Crystal & Case & Theory & Remark & Result \\
\hline
Sr-terminated SrZrO₃(101)/Co(0001) interface & - & r2SCAN+rVV10 with HSE06 band edges & - & electron barrier height 1.64 eV \\
Au(001) contact on GaAs(001) with Ga replaced by In at the interface & at a coverage of 1.56 × 10¹⁴ atoms cm⁻² & r²SCAN & an idealized interface; this method failed its lab check on Si and Ge & n-type Schottky barrier height 0.62 eV; Schottky barrier height for holes 0.34 eV \\